Calculations on silver zinc phosphate (space group I$\bar{4}$) ((001) biaxial strain, ε = +1.6%) with DFT-r2SCAN (remark: without LO-TO splitting) yield a top zone-centre optical mode of 1017 cm⁻¹.
With DFT-PBEsol, we obtain for MoSi2C3 (space group Imm2) a DOS within ~0.2 eV of E$_F$ of 0.466 states/eV per atom, a G$_{Hill}$ of 91.62 GPa, an E$_{VRH}$ of 240.8 GPa, a Poisson's ratio (Voigt–Reuss–Hill average) of 0.314, a speed of sound (longitudinal, polycrystalline) of 8.503 km/s and a polycrystalline shear wave velocity of 4.425 km/s.
Calculations on AgTiZr$_4$ (space group P4/mmm) with WC (remark: doubtful: it includes the strain energy of another functional's geometry) yield a heat of formation of -0.02 eV/atom.
Calculations on YZrCu2Sn2 (space group P-6m2) with DFT-r2SCAN yield a heat of formation of -0.54 eV/atom.
Calculations on AuCsF$_6$Rb (space group Cm) ((010) biaxial strain, ε = +3%) with DFT-PBEsol (remark: doubtful: the average over energy may be far from the value at the Fermi level itself, and can even change the other way) yield a DOS within ~0.2 eV of E$_F$ of 0.597 states/eV per atom.
With revTPSS, we obtain for Au$_3$Ni (space group I4/mmm) a DOS within ~0.2 eV of E$_F$ of 0.555 states/eV per atom and a relative total energy (P4/mmm phase taken as zero) of 38.71 meV/atom.
With DFT-PBEsol, we obtain for Sc2InAl2N5 (space group I4mm) a heat of formation of -1.16 eV/atom.
Calculations on AuAg (space group Fd-3m) with WC (remark: doubtful) yield a DOS within ~0.2 eV of E$_F$ of 0.310 states/eV per atom.